TiMoS2Te2 (P-6m2, No. 187), neutral tellurium antisite on the titanium site (TeTi), periodic cell with 24 atoms
functional: HSE06
net spin magnetisation per cell: 0.001 μB
maximum atom-resolved spin moment: 0.000 μB

cubic Y2O3, arsenic-on-oxygen substitution (AsO), substitution level 1/24
functional: AM05
net spin magnetisation per cell: 1 μB
maximum atom-resolved spin moment: 0.401 μB

β-GaSe (P63/mmc), Ru substituting for Ga, 1 in 16
functional: HSE06+D3(BJ)
remark: doubtful: the k-mesh, or the interpolation on it, may be too coarse
net spin magnetisation per cell: 0.500 μB
maximum atom-resolved spin moment: 0.464 μB

Al2SnWO8 (Cm), Bi substituting for Sn, 1 in 4
functional: r2SCAN
net spin magnetisation per cell: 1 μB
maximum atom-resolved spin moment: 0.193 μB

Zr3TiS8, neutral sulfur vacancy defect (VS) (next to 3 Zr) in a sheet, periodic cell with 36 atoms
functional: r2SCAN+D3(BJ)-ATM
remark: doubtful: the moment doesn't fit the electron count, so bands are partly filled on this k-mesh
net spin magnetisation per cell: 1.5 μB
maximum atom-resolved spin moment: 0.278 μB

NaBa4B3N6 (Im-3m), C substituting for N, 1 in 12
functional: r2SCAN
net spin magnetisation per cell: 1 μB
maximum atom-resolved spin moment: 0.262 μB

orthorhombic MgSiN2 (Pna21, No. 33), antimony-on-magnesium substitution (SbMg), substitution level 1/8
functional: PBEsol
net spin magnetisation per cell: 1 μB
maximum atom-resolved spin moment: 0.193 μB

SiS2 (P21/c, No. 14), indium-on-silicon substitution (InSi), substitution level 1/12
functional: LDA
remark: doubtful
net spin magnetisation per cell: 0.001 μB
maximum atom-resolved spin moment: 0.002 μB